Computed values

H-decorated O vacancy near the interface of amorphous HfO₂ on amorphous InGa₃Zn₂O₈, d_int = 2.0 Å (in a-HfO₂, from interface #1) by HISS (remark: one site in one model; includes a wider rearrangement of the stack; a lower structure may be missing; the passivant doesn't stay bonded at the defect; its depth differs with its charge; not checked against measurements) => E_bind of H (isolated-atom reference, positive = stable against loss of the atom), EF at the amorphous InGa₃Zn₂O₈ VBM 6.25 eV, Eb(H) at EF = midgap of a-InGa₃Zn₂O₈ (vs. free H atom, Eb > 0 means bound) 4.35 eV, H binding energy with EF at the conduction band edge of a-InGa₃Zn₂O₈ (free-atom reference, positive = bound) 2.44 eV
CH₃CH(a) → CH₃(a) + CH(a), Ti₅Si₃(0001), Si/Ti termination by RPBE//rev-vdW-DF2 (remark: the program warned about an electronic state) => forward activation barrier from the adsorbed reactant 1.18 eV
gaseous Cr(C6H6)(CO)2, name: (benzene)dicarbonylchromium by ωB97M-V without VV10//ωB97X-D3(BJ) (remark: not checked against measurements; a ground state's spin is unsure) => mean static electronic polarisability 19.4 Å³
bare Cu₂O (111) substrate, reacted SiH3(NiPr2) (split into C6H16NSi (on Cu and O) and H (on Cu)), adsorbate coverage of 0.81 per nm² by r²SCAN on r²SCAN+rVV10 geometries (remark: another termination may be more stable; the surface is metastable, as it has a lower form; includes a rearrangement of the slab; other products may be lower) => change in vacuum level on adsorption (after minus before) -1.19 eV
amorphous Ga-Zn-O with Ga:Zn = 2:1, Ga atom (bonded to 4 O; 3.20 Å from the defect) at an O vacancy (charge 0; the missing O was bonded to 2 Ga and 1 Zn; nearest metals Ga at 1.5 Å, Ga at 1.6 Å, Zn at 2.4 Å, Zn at 3.1 Å and Ga at 3.2 Å) by LAK on r²SCAN geometries (remark: such values missed their lab check; a learned potential made the glass) => nuclear quadrupole coupling constant C_Q of ⁷¹Ga 18.9 MHz
Ge(111):Br (1 Br per top Ge), etch step (*Ge)3GeBr + H(g) → (*Ge)2GeHBr + *Ge• (H• breaking the Ge-Ge back bond), computational cell spanning 1.25 nm² in the surface plane by rev-vdW-DF2//r²SCAN+rVV10 (remark: r2SCAN+rVV10 missed its lab check on barriers; a lower path may exist; for an etchant aimed at that atom, though a free one may go elsewhere; semilocal DFT tends to lower or remove radicals' barriers; the saddle may be that of another motion) => activation energy from the adsorbed state 0.19 eV, barrier height relative to the separated reactants 0.10 eV, activation energy of the reverse reaction 1.01 eV, overall activation energy (maximum energy increase from any state to any subsequent state) 0.19 eV
bare GaAs (110) substrate, surface Ga atom (bonded to 3 As, and to N of the adsorbate; 0.2 Å below the adsorbate-free surface's top heavy atom) beside intact adsorbed ZrCp(NMe2)3, adsorbate coverage of 0.74 per nm² by r²SCAN+rVV10 => shortest Ga–As bond 2.44 angstrom, max. Ga-As bond distance 2.51 angstrom, substrate–adsorbate bond distance d(Ga–N) 2.02 angstrom
Ga7AlAs8 (F-43m), Sc on Al's site, an ordered alloy, in the growth that favours it most, with chemical potentials relative to the elements of -3.19 eV for Sc and -1.25 eV for Al by r²SCAN with HSE06 band edges (remark: not checked against measurements) => defect formation energy of the 0 charge state for EF at the valence band edge 1.64 eV, defect formation energy at mid-gap 1.64 eV
free-standing (111) slab of polar orthorhombic (Pca21) ZrO₂ with 3 cation layers, polar c axis, 46 Å² surface cell with 4 H₂O adsorbed per face and 1 H⁺ moved from the P+ face to the P− face by r²SCAN+rVV10 (remark: not checked against measurements) => percentage change from bulk in the separation of cation layers 2 and 3 (labelled from the positively polarised face) -0.5 %
Al3V (I4/mmm), interstitial O next to a vacancy of Al, vacancy on the 4d Al site, D022 structure by r2SCAN (remark: not checked against measurements; it's magnetic in only some functionals) => formation energy relative to the most stable O site in the extreme Al-rich limit, where a native defect has zero formation energy 3.20 eV, formation energy relative to the most stable O site in the extreme V-rich limit, where a native defect has zero formation energy 0.65 eV, formation energy relative to the most stable O site, at the midpoint of the chemical potential range 1.60 eV
zinc-blende GaSb, complex of a Te substitutional on Sb and a Be substitutional on Ga (Te_Sb–Be_Ga), charge 0, C3v symmetry, local vibrational mode: the 2nd highest of 2 by HSE06 at r²SCAN's lattice => ω_harm (64-site cell, 1 k-point) 365 cm^-1
SiH₂I₂* → SiHI₂* + H* over Si-terminated Mo₃Si(110) in the presence of 3.0 CO per nm², 1.35 nm² of surface per periodic cell by rev-vdW-DF2 (remark: not checked against measurements; it may split as it lands) => reaction energy with each species adsorbed separately -0.32 eV
In-Ga-Zn oxide (amorphous, 1:4:1 metal atomic ratio), O atom (of a hydroxyl; neighbours Ga at 1.85 Å (which has 4 O), Ga at 2.10 Å (5 O), In at 2.37 Å (5 O); H at 1.014 Å; 1.01 Å from the defect) at interstitial H (charge -1; as a hydroxyl; nearest metals Ga at 2.2 Å, Ga at 2.7 Å, Ga at 2.7 Å, Ga at 2.8 Å and In at 3.0 Å) by r2SCAN (remark: such values missed their lab check; a learned potential made the glass; metals trap two of the electrons, and in HSE06 such forms are almost never as stable as charge +1; includes a lasting rearrangement of the glass) => C_Q (e²qQ/h) of ¹⁷O 4.69 MHz, electric field gradient asymmetry parameter 0.59
wurtzite GaN (No. 186), complex of a Sc substitutional on Ga and a Mn substitutional on Ga (Sc_Ga–Mn_Ga), charge +2, spin 1, about Cs symmetry, nucleus: Ga with 4 N at 1.92 to 2.06 Å, 3.27 Å from the atom with the most spin, mean of 2 alike by HSE06 => e²qQ/h for ⁶⁹Ga 31.9 MHz, asymmetry parameter η 0.17, net spin within the atom's Voronoi cell 0.007 electrons, integrated s spin density inside the atomic PAW sphere 0.003 electrons, p contribution to the site's PAW-sphere spin magnetisation 0.005 electrons
homogeneous gas-phase protolytic reaction between NbF₄I and HI producing NbF₃I₂ and HF by r²SCAN-D4//ωB97X-D3(BJ) (remark: the same calculation in ωB97M-V missed its lab check on transition metals' reaction enthalpies) => enthalpy of reaction at 298 K 42.8 kJ/mol
a-InGaZnO₄ (low density, 5.24 g/cc), O atom (neighbours Ga at 1.85 Å (which has 4 O), Ga at 1.99 Å (5 O), In at 2.23 Å (6 O), In at 2.47 Å (5 O); 3.33 Å from the defect) at an O vacancy (charge +2; the missing O was bonded to 2 Ga and 1 Zn; nearest metals Zn at 2.3 Å, Ga at 2.5 Å, Ga at 2.7 Å, In at 3.3 Å and Ga at 3.8 Å) by LAK with a full core hole on r²SCAN geometries (remark: such values missed their lab check; a learned potential made the glass; includes a lasting rearrangement of the glass) => O K-edge onset energy relative to that of the same atom in the defect-free cell -0.45 eV, centre-of-gravity shift of the O K-edge absorption spectrum with respect to the same atom in the defect-free cell 0.34 eV
low-density non-crystalline SiO₂, one CO2 molecule, at the migration bottleneck of one glass model, centred 2.91 Å from the nearest atom before gas insertion, tightest contact 2.93 Å from guest O to host O by transition-state theory on r²SCAN+rVV10 (remark: not checked against measurements; the glass is a bond-switching model; one of the path's saddles is unconfirmed, so the barrier may be too low; the top is approximate, as no saddle converged; uncertain by an order of magnitude or more; a real film may be far more permeable) => log₁₀ gas permeability in mol·m/(m²·s·Pa), that cell, dilute limit, 200 °C -11.4, log₁₀ gas permeability in mol·m/(m²·s·Pa), that cell, dilute limit, 400 °C -12.2, log₁₀ gas permeability in mol·m/(m²·s·Pa), that cell, dilute limit, 900 °C -12.8
deprotonation of [Fe(C₂H₆O₇P₂)(H₂O)₄] to [Fe(C₂H₅O₇P₂)(H₂O)₄]⁻ and H⁺ in aqueous solution, ligand, in any protonation state: 1-hydroxyethane-1,1-diphosphonate by ωB97M-V/C-PCM//B3LYP-D4 with no outer waters and a literature proton hydration energy (remark: the same calculation in ωB97M-V/SMD missed its lab check) => acid dissociation exponent at 25 °C 7.0
amorphous In-Ga-O with In:Ga = 1:1, O atom (neighbours Ga at 1.86 Å (which has 4 O), Ga at 1.90 Å (5 O), In at 2.10 Å (6 O)), quenched structure 7, no defects by HSE06 ΔSCF on r²SCAN geometries (remark: not checked against measurements; a learned potential made the glass) => oxygen 1s core-level binding energy minus its mean value in the film without defects -0.22 eV
gas-phase dissociative electron attachment e⁻ + Hf(OMe)4(py) → Hf(OMe)3(py) + OCH3⁻, py: pyridine by PBE0-D3(BJ)//ωB97X-D3(BJ) (remark: not checked against measurements) => thermochemical threshold at 0 K 2.66 eV
gaseous PtCl2(PMe3), name: dichloro(trimethylphosphine)platinum by G0W0@ωB97X-D3(BJ)//ωB97X-D3(BJ) (remark: not checked against measurements) => binding energy of occupied level 7 counted down from the HOMO, degenerate levels counted once 11.0 eV, binding energy of occupied level 8 counted down from the HOMO, degenerate levels counted once 11.7 eV, binding energy of occupied level 9 counted down from the HOMO, degenerate levels counted once 12.1 eV, binding energy of occupied level 10 counted down from the HOMO, degenerate levels counted once 12.9 eV, binding energy of occupied level 11 counted down from the HOMO, degenerate levels counted once 13.3 eV, binding energy of occupied level 12 counted down from the HOMO, degenerate levels counted once 13.4 eV
In-Ga-Zn oxide (amorphous, 2:3:1 metal atomic ratio), O atom (bonded to 1 In and 2 Ga at 1.83 to 2.16 Å), quenched structure 3, no defects by HSE06 on r²SCAN geometries (remark: such values missed their lab check; a learned potential made the glass) => C_Q (e²qQ/h) of ¹⁷O 4.97 MHz
clean Si(001)-2×1, strained by +3.0% in its plane, neutral C atom on Si's site, calculated in a cell of 2.51 square nanometers by r²SCAN+rVV10 (remark: a bare dimer is flat rather than buckled in some state; on this stretched face a flat dimer may be lower) => mean length of the C atom's bonds to the host (in the top atomic layer) 1.87 Å, mean length of the C atom's bonds to the host (in the second atomic layer) 2.00 Å, mean length of the C atom's bonds to the host (in the third atomic layer (between the dimer rows)) 2.04 Å, mean length of the C atom's bonds to the host (in the third atomic layer (under a dimer row)) 1.98 Å, mean length of the C atom's bonds to the host (in the fourth atomic layer (between the dimer rows)) 2.05 Å, mean length of the C atom's bonds to the host (in the fourth atomic layer (under a dimer row)) 1.98 Å
RhSi (rhodium silicide) (No. 62), interstitial S diffusion, sulfur substitutes for and ejects a lattice silicon atom during migration, along [010], where diffusion is fastest, exposed to H₂S and H₂ at 1 bar each, hypothetical dilute solid solution with no compound formed by RPBE + harmonic transition-state theory on rescaled r²SCAN geometries and vibrations (remark: not checked against measurements) => log10 P (permeability in atoms/m/s, T = 100 °C) -48.6, log10 P (permeability in atoms/m/s, T = 400 °C) -18.2, log10 P (permeability in atoms/m/s, T = 800 °C) -3.9